Calculated properties

crystal & symmetry & case & theory & remark & result \\
\hline
Ta4W5 & P-3m1, No. 164 & - & PET-OMat-S (machine-learned potential) & - & shear modulus (Hill average) 80.17 GPa; Young's modulus (Hill average) 216.6 GPa; elastic constant C11 345.4 GPa; elastic constant C12 189.0 GPa; elastic constant C13 191.4 GPa; elastic constant C33 348.6 GPa \\
RbHS & P21/m, No. 11 & -0.75% isotropic strain within the (010) plane & r²SCAN+D3(BJ)-ATM & - & energy relative to the unstrained cell 0.206 meV/atom; mean in-plane stress, positive in tension -0.177 GPa \\
VNb2CN2 & I4/mmm, No. 139 & - & PBEsol & - & density of states within about 0.2 eV of the Fermi level 0.571 states/eV per atom; shear modulus (Hill average) 155.6 GPa; Young's modulus (Hill average) 391.6 GPa; elastic constant C11 570.4 GPa; elastic constant C12 276.9 GPa; elastic constant C13 110.2 GPa \\
ZrPt7 & Fm-3m, No. 225 & - & r2SCAN & - & density of states within about 0.2 eV of the Fermi level 0.944 states/eV per atom \\
VSnO4 & Cmmm, No. 65 & - & PBEsol & - & volume 10.9 Å³/atom \\
VAu2 & Immm, No. 71 & - & HSE06 & not the ground state; doubtful: it relaxed to a cell whose proportions differ from the given one's by over 8% & calculated band gap 0.00 eV \\
NbNi2Si2 & I4/mmm, No. 139 & - & PBEsol+DMFT & - & largest lasting moment of a d shell in the paramagnet 0.127 μB; largest instantaneous moment of a d shell 1.741 μB; mass enhancement of the quasiparticles 1.173 \\
Al4PAs2Sb & R3m, No. 160 & - & MACE-MPA-0 (machine-learned potential) & - & elastic constant C44 29.31 GPa; Poisson's ratio (Hill average) 0.313; Vickers hardness (empirical estimate) 4.876 GPa; longitudinal speed of sound in a polycrystal 5.777 km/s; transverse speed of sound in a polycrystal 3.014 km/s; elastic Debye temperature 348.2 K \\
Cd3Hg2Zn2S7 & R3m, No. 160 & - & PET-OMat-S (machine-learned potential) & - & bulk modulus 54 GPa \\
SAt & P-1 & - & r²SCAN+D3(BJ) & - & volume 38.2 Å³/atom \\
SnMo2S5Se & Cm, No. 8 & -3% (001) biaxial strain, out-of-plane dimension fixed & r²SCAN+rVV10 & - & lowest optical phonon at the zone centre (negative if imaginary) 81.75 cm⁻¹ \\
Hf2TiS2Se4 & P3m1 & -1.5% biaxial strain in the (0001) plane & PBEsol+DMFT & - & calculated band gap 0.00 eV \\
AuAlSe2 & I-42d, No. 122 & - & PBEsol & - & volume 23.8 Å³/atom \\
SrZrF6 & Fm-3m & - & r2SCAN & doubtful & hole mass (harmonic mean over directions) 6.111 m_e \\
BaZnCd3 & I4mm, No. 107 & with the lattice vectors of BaZnIn3 & r2SCAN & - & mean distance to the nearest neighbour 2.968 Å; mean distance from the Cd site to its first shell of neighbours 2.899 Å \\
CdAlSbSe & R3m, No. 160 & -2% isotropic strain within the (0001) plane & PBEsol & - & energy relative to the unstrained cell 7.347 meV/atom; mean in-plane stress, positive in tension -2.109 GPa \\